| crystal | symmetry | case | method | remark | result | lab value |
|---|---|---|---|---|---|---|
| ilmenite NiTiO3 | R-3 | Fe substituting for Ti, 1 in 8 | DFT-r2SCAN | not the ground state; doubtful | net spin magnetic moment per cell 20 μB; highest spin moment of any atom 3.629 μB | - |
| α-HgS | - | sodium substitutional on mercury (NaHg), 1 out of 12 | rVV10 | - | calculated widest band gap in the vicinity of the Fermi level 0.998 eV; calculated E_gap (HOMO-LUMO) 0.000 eV | undoped HgS (P3121): band gap = 2.0 eV (red form) |
| (110)-oriented Co1 La1 P2 Pd1 surface | P4/nmm | 8.2-Å-thick slab | r²SCAN+rVV10 | - | density of states within about 0.2 eV of the Fermi energy 0.593 states/eV per atom | - |
| C4 Ta1 Ti4 V3 | R3m | neutral vacant carbon site (Va_{C}) (next to 3 Ti and 3 V), supercell size: 24 atoms, reference: pure elements | MS-PBEl | doubtful: it includes the strain energy of another functional's geometry | E_form 2.32 eV | - |
| Hf1 N4 Nb2 V1 | P3m1 | neutral vacant nitrogen site (Va_{N}) (next to 3 Hf and 3 Nb), supercell size: 32 atoms, reference: pure elements | DFT-r2SCAN | doubtful | E_form 3.53 eV | - |
| CdMg4ZnTe6 | Cm | - | HSE06@PBE | - | calculated bandgap energy 2.56 eV | - |
| Nb1 S3 Se5 W3 | Cm | neutral vacant tungsten site (VW) (site 1 of 3), supercell size: 24 atoms, reference: pure elements | vdW-DF-cx | doubtful: it includes the strain energy of another functional's geometry | E_form 5.00 eV | - |
| (110)-oriented Al1 Co2 W1 surface | P4/mmm | 3.8-Å-thick slab | DFT (LDA) | - | density of states within about 0.2 eV of the Fermi energy 0.980 states/eV per atom | - |
| Al1 Mn3 Nb2 | P63/mmc | - | DFT-HSE06 | doubtful | formation energy from the elements 0.08 eV per atom | - |
| Bi2 In2 S1 Te5 | P2/m | - | PBEsol+D3(BJ) | - | calculated bandgap energy 0.00 eV | - |
| Ra2CaSeO6 | Fm-3m | - | DFT-PBEsol | - | atomic volume 14.2 Å³/atom | - |
| Al3 Cu1 Ge2 Zr3 | P-62m | gallium substitutional on germanium (GaGe), 1 out of 6 | vdW-DF3-opt2 | - | density of states within about 0.4 eV of the Fermi energy 0.392 states/eV per atom | - |
| (010)-oriented Co1 O6 Re1 Sr2 surface | P21/c | 5.5-Å-thick slab | HISS | not the ground state | magnetic moment 0.20 μB per atom | - |
| Cd4 Hg1 S4 Se1 | R3m | - | r²SCAN+D3(BJ) | - | effective mass of electrons 0.11 m_0 | - |
| (100)-oriented Cu1 Ga1 Zn3 surface | Cmcm | 8.6-Å-thick slab | DFT (LDA) | doubtful | density of states within about 0.2 eV of the Fermi energy 0.314 states/eV per atom | - |
| W2V2S7Se | P1 | Ta substituting for V (site 1 of 2), 1 in 4 | rVV10 | - | density of states within about 0.4 eV of the Fermi energy 0.269 states/eV per atom; spin polarization P close to the Fermi level -33.73 %; net spin magnetic moment per cell 3.396 μB; highest spin moment of any atom 0.894 μB | - |
| (001)-oriented Ca2 Sr1 Te3 surface | Immm | 20.4-Å-thick slab | LDA (VWN) | - | calculated bandgap energy 1.19 eV | - |
| (010)-oriented As3 Ga1 In3 P1 surface | Cm | 4.2-Å-thick slab | PBEsol+D3 | - | conduction band minimum below the vacuum level 3.47 eV | - |
| Cu1 Ni1 Si2 Zr1 | I-4m2 | yttrium substitutional on zirconium (YZr), 1 out of 5 | DFT-HSE06 | - | ΔE_sub -0.01 eV | - |
| Mg1 Mn1 Sn4 | Fmmm | - | DFT (LDA) | - | density of states within about 0.4 eV of the Fermi energy 0.526 states/eV per atom; highest spin moment of any atom 2.714 μB | - |
| SrPd4Si2 | P42/mnm | (001) surface, 5.6 Å film | DFT (LDA) | - | density of states within about 0.2 eV of the Fermi energy 0.401 states/eV per atom | - |
| (0001)-oriented Mo2 Ti3 surface | R-3m | 9.1-Å-thick slab | DFT-PBEsol | - | work function 3.76 eV | - |
| W3VS5Se3 | P3m1 | - | DFT (LDA) | - | density of states within about 0.4 eV of the Fermi energy 0.218 states/eV per atom; spin polarization P close to the Fermi level -4.71 %; highest spin moment of any atom 0.492 μB | - |
| (010)-oriented Pd1 Pt1 Si1 surface | Amm2 | 14.9-Å-thick slab | DFT-PBEsol | doubtful: the cells may differ in a second way, such as a distortion that only some of them made, so their differences needn't come from the stated change | surface energy 2.05 J/m2 | - |
| (110)-oriented Ag4 Cu1 surface | P4/mmm | 8.1-Å-thick slab | LDA (VWN) | doubtful | density of states within about 0.2 eV of the Fermi energy 0.272 states/eV per atom | - |
| Ag4 As2 Ba1 | P42/mnm | - | DFT-PBEsol | - | density of states within about 0.4 eV of the Fermi energy 0.236 states/eV per atom; Hill-averaged shear modulus G_H 32.05 GPa; Young's modulus E in the Hill approximation 84.73 GPa; elastic modulus C11 108.7 GPa; elastic modulus C12 63.55 GPa; elastic modulus C13 60.67 GPa | - |
| (100)-oriented Cu6 Mn1 Pt2 surface | C2/m | 15.8-Å-thick slab | DFT-PBEsol | not the ground state | surface energy 1.99 J/m2 | - |
| Sc3CuO | Cmcm | - | DFT-PBEsol | - | density of states within about 0.2 eV of the Fermi energy 0.874 states/eV per atom; Hill-averaged shear modulus G_H 55.56 GPa; Young's modulus E in the Hill approximation 142.4 GPa; Voigt-Reuss-Hill Poisson ratio ν_VRH 0.282; longitudinal wave velocity of the polycrystalline aggregate 6.329 km/s; transverse wave speed c_T in a polycrystalline solid 3.489 km/s | - |
| O3 Sn1 Zr1 | R-3 | neutral zirconium self-interstitial (Zr_{i}), 40-site supercell | optB88-vdW | doubtful | calculated widest band gap in the vicinity of the Fermi level 0.779 eV | - |
| CsBaIrH6 | F-43m | - | DFT-r2SCAN | - | effective mass of electrons 1.11 m_0 | - |
| (110)-oriented Co3 Ir4 Ru1 surface | P4/mmm | 3.7-Å-thick slab | DFT-r2SCAN | - | density of states within about 0.2 eV of the Fermi energy 0.852 states/eV per atom; spin polarization P close to the Fermi level 5.18 %; highest spin moment of any atom 2.137 μB | - |
| (101)-oriented Br2 Cl4 K2 Mn1 surface | I4/mmm | 22.6-Å-thick slab | r²SCAN+rVV10 | - | ionization energy 6.74 eV | - |